Computed values

- WOF2 on tetragonal WSi2(112) with Si termination: detailed balance with unit sticking on RPBE//rev-vdW-DF2 (remark: the same calculation in rev-vdW-DF2 missed its lab check on binding energies; some starts fell apart, so it may be short-lived) log₁₀ of the desorption rate coefficient in s⁻¹ at 200 °C -6.5, log₁₀ of the desorption rate coefficient in s⁻¹ at 300 °C -2.2, log₁₀ of the desorption rate coefficient in s⁻¹ at 400 °C 0.7
- SiI3CH3 adsorbed on Si-terminated ZrSi2(021) (axes c < a < b): detailed balance with unit sticking on optB88-vdW//rev-vdW-DF2 (remark: the same calculation in rev-vdW-DF2 missed its lab check on binding energies) log₁₀ of the desorption rate coefficient in s⁻¹ at 200 °C 8.6, log₁₀ of the desorption rate coefficient in s⁻¹ at 300 °C 10.1, log₁₀ of the desorption rate coefficient in s⁻¹ at 400 °C 11.0
- MoO2I2 on Mo(111): detailed balance with unit sticking on optB88-vdW//rev-vdW-DF2 (remark: the same calculation in rev-vdW-DF2 missed its lab check on binding energies; a bond is so stretched that an adsorbate may be little more than its pieces; some starts fell apart, so it may be short-lived) log₁₀ of the desorption rate coefficient in s⁻¹ at 200 °C -57.2, log₁₀ of the desorption rate coefficient in s⁻¹ at 300 °C -44.1, log₁₀ of the desorption rate coefficient in s⁻¹ at 400 °C -34.8
- TaI3(ads) on Al3Ta(110) with Al termination: detailed balance with unit sticking on r²SCAN+rVV10//rev-vdW-DF2 (remark: the same calculation in rev-vdW-DF2 missed its lab check on binding energies) log₁₀ of the desorption rate coefficient in s⁻¹ at 200 °C -28.4, log₁₀ of the desorption rate coefficient in s⁻¹ at 300 °C -20.3, log₁₀ of the desorption rate coefficient in s⁻¹ at 400 °C -14.6
- atomic F adsorbed on Si-terminated tetragonal MoSi2(112): detailed balance with unit sticking on RPBE//rev-vdW-DF2 (remark: the same calculation in rev-vdW-DF2 missed its lab check on binding energies) log₁₀ of the desorption rate coefficient in s⁻¹ at 200 °C -40.5, log₁₀ of the desorption rate coefficient in s⁻¹ at 300 °C -30.9, log₁₀ of the desorption rate coefficient in s⁻¹ at 400 °C -24.1
- Hacac adsorbed on Ru/Si-terminated CsCl-type RuSi(110), Hacac: acetylacetone (enol): detailed balance with unit sticking on r²SCAN+rVV10//rev-vdW-DF2 (remark: the same calculation in rev-vdW-DF2 missed its lab check on binding energies) log₁₀ of the desorption rate coefficient in s⁻¹ at 200 °C 10.2, log₁₀ of the desorption rate coefficient in s⁻¹ at 300 °C 11.8, log₁₀ of the desorption rate coefficient in s⁻¹ at 400 °C 12.8
- Al(CH2CHCH2)Cl2* on Al/Co-terminated CoAl(110): detailed balance with unit sticking on r²SCAN+rVV10//rev-vdW-DF2 (remark: the same calculation in rev-vdW-DF2 missed its lab check on binding energies; some starts fell apart, so it may be short-lived; the slab's lower magnetic state isn't used) log₁₀ of the desorption rate coefficient in s⁻¹ at 200 °C -15.5, log₁₀ of the desorption rate coefficient in s⁻¹ at 300 °C -9.5, log₁₀ of the desorption rate coefficient in s⁻¹ at 400 °C -5.4
- F* on Rh(211): detailed balance with unit sticking on rev-vdW-DF2 (remark: this method missed its lab check on binding energies) log₁₀ of the desorption rate coefficient in s⁻¹ at 200 °C -30.9, log₁₀ of the desorption rate coefficient in s⁻¹ at 300 °C -23.0, log₁₀ of the desorption rate coefficient in s⁻¹ at 400 °C -17.5
- adsorbed Al(CH3)ClI on the Al-terminated γ-TiAl(110) surface: detailed balance with unit sticking on optB88-vdW//rev-vdW-DF2 (remark: the same calculation in rev-vdW-DF2 missed its lab check on binding energies; some starts fell apart, so it may be short-lived) log₁₀ of the desorption rate coefficient in s⁻¹ at 200 °C -1.0, log₁₀ of the desorption rate coefficient in s⁻¹ at 300 °C 2.2, log₁₀ of the desorption rate coefficient in s⁻¹ at 400 °C 4.4
- Si2H6* on Co/Si-terminated CoSi(100): detailed balance with unit sticking on r²SCAN+rVV10//rev-vdW-DF2 (remark: the same calculation in rev-vdW-DF2 missed its lab check on binding energies; some starts fell apart, so it may be short-lived; the slab's lower magnetic state isn't used) log₁₀ of the desorption rate coefficient in s⁻¹ at 200 °C -11.0, log₁₀ of the desorption rate coefficient in s⁻¹ at 300 °C -6.1, log₁₀ of the desorption rate coefficient in s⁻¹ at 400 °C -2.7
- RhF4/RhSi(011) (MnP-type, Si-terminated, axes b < a < c): detailed balance with unit sticking on optB88-vdW//rev-vdW-DF2 (remark: the same calculation in rev-vdW-DF2 missed its lab check on binding energies) log₁₀ of the desorption rate coefficient in s⁻¹ at 200 °C -45.7, log₁₀ of the desorption rate coefficient in s⁻¹ at 300 °C -34.7, log₁₀ of the desorption rate coefficient in s⁻¹ at 400 °C -27.0
- CH3CH2NHCH3* on Ni/Si-terminated NiSi(111): detailed balance with unit sticking on r²SCAN+rVV10//rev-vdW-DF2 (remark: the same calculation in rev-vdW-DF2 missed its lab check on binding energies) log₁₀ of the desorption rate coefficient in s⁻¹ at 200 °C -0.8, log₁₀ of the desorption rate coefficient in s⁻¹ at 300 °C 2.3, log₁₀ of the desorption rate coefficient in s⁻¹ at 400 °C 4.5
- SiI2 adsorbed on Si-terminated Mo3Si(110): detailed balance with unit sticking on r²SCAN+rVV10//rev-vdW-DF2 (remark: the same calculation in rev-vdW-DF2 missed its lab check on binding energies; some starts fell apart, so it may be short-lived) log₁₀ of the desorption rate coefficient in s⁻¹ at 200 °C -14.8, log₁₀ of the desorption rate coefficient in s⁻¹ at 300 °C -9.3, log₁₀ of the desorption rate coefficient in s⁻¹ at 400 °C -5.4
- SiH3CH2CHCH2(ads) on CoSi2(111) with Si termination: detailed balance with unit sticking on r²SCAN+rVV10//rev-vdW-DF2 (remark: the same calculation in rev-vdW-DF2 missed its lab check on binding energies) log₁₀ of the desorption rate coefficient in s⁻¹ at 200 °C 7.9, log₁₀ of the desorption rate coefficient in s⁻¹ at 300 °C 9.6, log₁₀ of the desorption rate coefficient in s⁻¹ at 400 °C 10.8
- C2H6* on Si/Ti-terminated Ti5Si3(0001): detailed balance with unit sticking on optB88-vdW//rev-vdW-DF2 (remark: the same calculation in rev-vdW-DF2 missed its lab check on binding energies; the program warned about an electronic state) log₁₀ of the desorption rate coefficient in s⁻¹ at 200 °C 11.2, log₁₀ of the desorption rate coefficient in s⁻¹ at 300 °C 11.8, log₁₀ of the desorption rate coefficient in s⁻¹ at 400 °C 12.2
- CH2CHCCH on Ru(10-15): detailed balance with unit sticking on rev-vdW-DF2 (remark: this method missed its lab check on binding energies) log₁₀ of the desorption rate coefficient in s⁻¹ at 200 °C -25.5, log₁₀ of the desorption rate coefficient in s⁻¹ at 300 °C -17.8, log₁₀ of the desorption rate coefficient in s⁻¹ at 400 °C -12.4
- SiH3Br(ads) on Mo5Si3(110) with Si termination: detailed balance with unit sticking on RPBE//rev-vdW-DF2 (remark: the same calculation in rev-vdW-DF2 missed its lab check on binding energies) log₁₀ of the desorption rate coefficient in s⁻¹ at 200 °C 11.0, log₁₀ of the desorption rate coefficient in s⁻¹ at 300 °C 11.9, log₁₀ of the desorption rate coefficient in s⁻¹ at 400 °C 12.6
- CH3N(CH3)CH2C(CH3)O on Ni(111): detailed balance with unit sticking on r²SCAN+rVV10//rev-vdW-DF2 (remark: the same calculation in rev-vdW-DF2 missed its lab check on binding energies) log₁₀ of the desorption rate coefficient in s⁻¹ at 200 °C -1.7, log₁₀ of the desorption rate coefficient in s⁻¹ at 300 °C 2.1, log₁₀ of the desorption rate coefficient in s⁻¹ at 400 °C 4.8
- Al(EtCp)Cl2 adsorbed on Al/Ir-terminated IrAl(110): detailed balance with unit sticking on RPBE//rev-vdW-DF2 (remark: the same calculation in rev-vdW-DF2 missed its lab check on binding energies) log₁₀ of the desorption rate coefficient in s⁻¹ at 200 °C 8.0, log₁₀ of the desorption rate coefficient in s⁻¹ at 300 °C 10.0, log₁₀ of the desorption rate coefficient in s⁻¹ at 400 °C 11.4
- IrO2 on Ir(211): detailed balance with unit sticking on rev-vdW-DF2 (remark: this method missed its lab check on binding energies) log₁₀ of the desorption rate coefficient in s⁻¹ at 200 °C -38.2, log₁₀ of the desorption rate coefficient in s⁻¹ at 300 °C -28.3, log₁₀ of the desorption rate coefficient in s⁻¹ at 400 °C -21.4
- Ti(CH3)2Cp2 adsorbed on Si-terminated C49-TiSi2(021) (axes a < c < b): detailed balance with unit sticking on rev-vdW-DF2 (remark: this method missed its lab check on binding energies) log₁₀ of the desorption rate coefficient in s⁻¹ at 200 °C 5.5, log₁₀ of the desorption rate coefficient in s⁻¹ at 300 °C 7.7, log₁₀ of the desorption rate coefficient in s⁻¹ at 400 °C 9.2
- c-[CH(SiCl3)CHCHCHCH] adsorbed on NbSi2(10-12) with Si termination: detailed balance with unit sticking on rev-vdW-DF2 (remark: this method missed its lab check on binding energies) log₁₀ of the desorption rate coefficient in s⁻¹ at 200 °C 5.0, log₁₀ of the desorption rate coefficient in s⁻¹ at 300 °C 7.5, log₁₀ of the desorption rate coefficient in s⁻¹ at 400 °C 9.2
- CH3CCH on W(110): detailed balance with unit sticking on r²SCAN+rVV10//rev-vdW-DF2 (remark: the same calculation in rev-vdW-DF2 missed its lab check on binding energies) log₁₀ of the desorption rate coefficient in s⁻¹ at 200 °C -34.0, log₁₀ of the desorption rate coefficient in s⁻¹ at 300 °C -25.0, log₁₀ of the desorption rate coefficient in s⁻¹ at 400 °C -18.7
- adsorbed SiHBr3 on the silicon-terminated (210) surface of TiSi (indexed with b < c < a): detailed balance with unit sticking on r²SCAN+rVV10//rev-vdW-DF2 (remark: the same calculation in rev-vdW-DF2 missed its lab check on binding energies; some starts fell apart, so it may be short-lived) log₁₀ of the desorption rate coefficient in s⁻¹ at 200 °C -1.1, log₁₀ of the desorption rate coefficient in s⁻¹ at 300 °C 2.0, log₁₀ of the desorption rate coefficient in s⁻¹ at 400 °C 4.1